Simulation summary

Calculations on tetragonal Sr2Au4GaSi3 (P-4m2) with r2SCAN meta-GGA yield a magnitude of e²qQ/h at the Ga site of 21.5 MHz and a highest zero-field quadrupole resonance frequency of the Ga nuclei of 10.7 MHz.
With r2SCAN meta-GGA, we obtain for orthorhombic KBi(SO4)Cl2 (P212121) an electron occupation of the 3p subshell per potassium atom of 6.0, an occupied K 3p band center relative to the valence band maximum of -10.90 eV, an electron occupation of the 6s subshell per bismuth atom of 1.9, an occupied Bi 6s band center relative to the valence band maximum of -8.10 eV, an electron occupation of the 6p subshell per bismuth atom of 1.4 and an occupied Bi 6p band center relative to the valence band maximum of -3.03 eV.
With r2SCAN+rVV10, we obtain for orthorhombic SrPtBi2 (Cmcm) a maximum ρλ over the transport axes of 48.9 ×10⁻¹⁶ Ω m².
Calculations on NpPu3S4 (Pm-3m) with r2SCAN meta-GGA yield an atomic volume of 23 Å^3/atom.
Calculations on rhombohedral Tl3InSn3S8 (R-3m) with r2SCAN+rVV10 yield a real part of the dielectric function at 633 nm of 9.9 and an imaginary part of the dielectric function at 633 nm of 5.0.
Calculations on tetragonal Ca2Pd3ZnAl4 (P-4m2) with r2SCAN meta-GGA yield an imaginary dielectric function ε2 (interband only) at 0.5 eV of 119, an imaginary dielectric function ε2 (interband only) at 0.75 eV of 53, an imaginary dielectric function ε2 (interband only) at 1 eV of 37, an imaginary dielectric function ε2 (interband only) at 1.25 eV of 24, an imaginary dielectric function ε2 (interband only) at 1.5 eV of 16 and an imaginary dielectric function ε2 (interband only) at 2 eV of 10.
Calculations on Hf5FeCo4 (P4/mmm) with r2SCAN meta-GGA yield a magnetisation μ0M of 0.30 T and a spin polarization ratio at the Fermi level of 62 %.
Calculations on monoclinic SrMgUO5 (C2/c) with r2SCAN + SOC yield a valence-band spin splitting Δv of 0.00 meV, a valence-band linear Rashba/Dresselhaus spin-splitting coefficient of 0.00 eV Å, a spin splitting of the conduction band of 0.00 meV and a spin-splitting coefficient α for conduction electrons of 0.00 eV Å.
Calculations on Rb2KNbOF5 (I4mm) with r2SCAN meta-GGA yield an effective DOS Nv (T = 300 K) of 1.3e+21 per cm³.
Calculations on monoclinic Ta2V4In3C3 (C2/c) with r2SCAN meta-GGA yield a mean atoms-in-molecules (AIM) basin volume for Ta of 14.2 Å3, a mean atoms-in-molecules (AIM) basin volume for V of 10.2 Å3, a mean atoms-in-molecules (AIM) basin volume for In of 22.0 Å3 and a mean atoms-in-molecules (AIM) basin volume for C of 11.3 Å3.
Calculations on TiPdIn (P63/mmc) with r2SCAN meta-GGA yield a largest local spin moment inside an integration sphere of 0.58 Bohr magnetons.
Calculations on orthorhombic Sr2NiRhSn4 (Amm2) with r2SCAN meta-GGA yield an optical reflectivity R at 450 nm of 45 %, an optical reflectivity R at 550 nm of 41 %, an optical reflectivity R at 633 nm of 42 % and an optical reflectivity R at 650 nm of 42 %.